| formula | space group | system | functional | remark | result |
|---|---|---|---|---|---|
| AuYBaTe3 | Cmcm | - | hybrid DFT (HSE06) | - | median energy of the optical transitions 4.415 eV |
| AgYOSe(11-20) | R-3m | 5.9 Å thick | r²SCAN+rVV10 | doubtful: the cells may differ in a second way, such as a distortion that only some of them made, so their differences needn't come from the stated change | ionization energy 4.99 eV |
| InTa4Se4S4(001) | F-43m | 10.4 Å thick | DFT (r2SCAN) | - | mean distance to the nearest neighbour 2.459 Å; distance between the film's outermost nuclei 8.446 Å; shortest distance between two atoms 2.326 Å |
| RuCa2Si2 | C2/m | germanium substituting for silicon (3-fold site), substitution level 1/12 | WC | doubtful: it includes the strain energy of another functional's geometry | substitution energy 0.22 eV |
| ZnMgLi2Na2Te4 | Cm | - | hybrid DFT (HSE06) | - | density 4.010 g/cm³; mean distance to the nearest neighbour 2.797 Å; lattice constant a 17.21 Å; lattice constant b 4.533 Å; lattice constant c 7.870 Å; β of the conventional cell 117.1 ° |
| Sc7Y3(010) | C2/m | 7.0 Å thick | HISS | - | density of states within about 0.2 eV of the Fermi level 1.337 states/eV per atom |
| Cu3AgCo3 | R3m | - | PET-OMat-S (machine-learned potential) | - | elastic constant C44 38.58 GPa; Poisson's ratio (Hill average) 0.343; longitudinal speed of sound in a polycrystal 4.901 km/s; transverse speed of sound in a polycrystal 2.394 km/s; elastic Debye temperature 346.4 K |
| Ta2VN3 | R32 | - | PET-MAD-S 1.6 (machine-learned potential) | - | volume 10.2 Å³ per atom |